DFT results

When WPtCu (space group P4/nmm) is calculated with DFT-r2SCAN, the formation energy is -0.2 eV atom⁻¹.
We ran r2SCAN+D3(BJ) on KLiRhF6 (space group P312) and found that its largest local magnetic moment (spin contribution) is 0.657 μ_B.
We ran DFT-HSE06 on SrAlSiH(112̄0) surface (space group P3m1) (16.8 Å thick film) and found that its E_surf is 1.0 J/m2.
We ran DFT-PBEsol on Na₃Li₂SbO₅ (space group Cm) and found that its formation energy is -1.7 eV atom⁻¹.
When a neutral Ga interstitial in In2GaAl3Sb6 (space group P3m1) (36-atom cell) is calculated with rSCAN, the theoretical widest band gap in the vicinity of the Fermi level is 0.358 eV and the theoretical electronic gap between occupied and empty levels is 0.000 eV.
We ran DFT (LDA) on neutral interstitial Mg (Mgᵢ) in Mg₁₄InBi (space group P4/mmm) (simulation box of 32 atoms) and found that its mean density of states in a window of roughly ±0.4 eV centred on E_F is 0.374 states/eV per atom.
When LiNbO₂(112̄0) surface (space group R3m) (5.8 Å thick film) is calculated with DFT-PBEsol, the valence band maximum below the vacuum level is 3.1 eV.
When HfNb₂Sn(100) surface (space group P2₁/m) (8.5 Å thick film) is calculated with HSE12, the theoretical bandgap is 0.0 eV.
We ran r2SCAN+D4 on In5Al2N3As4 (space group R3m) and found that its formation energy is -0.2 eV atom⁻¹.
We ran DFT-PBEsol on CsRbInBr5 (space group Pmmm) and found that its V/N is 39 A^3/atom.
When MgZn₂P₂ (space group P3̄m1) is calculated with DFT-HSE06, the formation energy is -0.5 eV atom⁻¹.
When Nb₂CuZn₃(101̄0) surface (space group P6₃/mmc) (13.0 Å thick film) is calculated with DFT-r2SCAN, the mean density of states in a window of roughly ±0.2 eV centred on E_F is 0.619 states/eV per atom.
When Al₆PAs₅(010) surface (space group Cm) (12.0 Å thick film) is calculated with DFT-PBEsol, the E_surf is 0.8 J/m2.
We ran DFT (LDA) on the (100) surface of RuRh2Pt (space group I4/mmm) (9.5 Å film) (remark: doubtful: it includes the strain energy of another functional's geometry) and found that its E_surf is 3.2 J/m2.
When Ag₂CdSiS₃Te (space group Cm) is calculated with DFT-PBEsol, the CBM effective mass is 0.15 mₑ.
When the (100) surface of Ca4ZnO5 (space group I4) (11.0 Å film) is calculated with r2SCAN+rVV10, the electron affinity is 1.3 eV.